First-principles data

Task: estimate the GGA-PBEsol result for Al2CuPt in Cm, monoclinic.
Answer: volume 13.9 Å³/atom